1. Cl1 Ni1 O3 Sr2 (100) surface in P4/nmm, 3.8 Å thick film: GGA-PBEsol workfunction 4.95 eV
2. Sb1 Sc2 Te1 (11-20) surface in R-3m, 8.2 Å thick film: r²SCAN workfunction 3.70 eV
3. Al1 Mg1 Rh2 (110) surface in P4/mmm, 10.6 Å thick film: r²SCAN workfunction 4.44 eV
4. Cu1 Sc2 Se1 (001) surface in Cmcm, 11.6 Å thick film: GGA-PBEsol workfunction 3.39 eV
5. LaCoIrGe2 in I-4m2, (100) surface, 6.1 Å film: GAM workfunction 3.59 eV
6. Al3 Mn1 Sc3 Si2 (10-10) surface in P-62m, 22.8 Å thick film: GGA-PBEsol (remark: not the ground state) workfunction 3.42 eV
7. Ni1 Si1 Zr1 (001) surface in I4/mmm, 19.4 Å thick film: GGA-PBEsol workfunction 3.08 eV
8. hcp Au in P63/mmc, (11-20) surface, 5.7 Å film: HSE workfunction 4.91 eV [measured: Au (Fm-3m): work function 5.28 eV (contact potential difference)]
9. In1 Mg1 Ni1 (100) surface in Pnma, 8.5 Å thick film: r²SCAN workfunction 4.18 eV
10. Zr2MnRh, (110) film, about 11 Å thick, with Ni for the outermost Mn: EV93 workfunction 3.38 eV
11. La6 Rh1 Sn2 (10-10) surface in P-62m, 7.3 Å thick film: GGA-PBEsol workfunction 2.85 eV
12. Ir2In3, (0001) film, about 11 Å thick, with Zn for the outermost In: v2-sregTM workfunction 4.38 eV
13. MgIn2Ga in I-4m2, (110) surface, 4.4 Å film: r²SCAN workfunction 4.05 eV
14. VIrCuGa in F-43m, (110) surface, 10.5 Å film: r²SCAN (remark: doubtful: the cells may be in different spin or electronic states, so their differences needn't come from the stated change) workfunction 4.64 eV
15. Al2 La1 Sc2 (100) surface in P4/mbm, 12.8 Å thick film: HISS+SOC workfunction 4.04 eV
16. NbVC in Pnma, (010) surface, 8.9 Å film: vdW-DF3-opt2 workfunction 3.82 eV
17. Cu3Si in Pm-3m, (111) surface, 10.4 Å film: HSE03 workfunction 4.78 eV
18. Sm-type Li (0001) surface, 5.0 Å thick film: r2SCAN+D4 (remark: doubtful) workfunction 3.46 eV [measured: Li (Im-3m): work function 2.93 eV (polycrystal, field emission)]
19. SnO, N substituting for O in a sheet, 25% N: r²SCAN workfunction 5.05 eV
20. Al1 As3 In2 (10-10) surface in P-3m1, 10.2 Å thick film: r²SCAN workfunction 4.50 eV
21. Pd1 Pt1 Te4 (110) surface in C2/m, 11.9 Å thick film: r2SCAN+D3(BJ) workfunction 4.83 eV
22. Rh2 W1 (101) surface in I41/amd, 7.6 Å thick film: r2SCAN+SOC workfunction 4.61 eV
23. Al2 C1 Nb3 (001) surface in P4132, 3.5 Å thick film: GGA-PBEsol (remark: doubtful) workfunction 3.96 eV
24. Mo5 Nb4 Ta1 (110) surface in P4/mmm, 6.8 Å thick film: r²SCAN workfunction 4.63 eV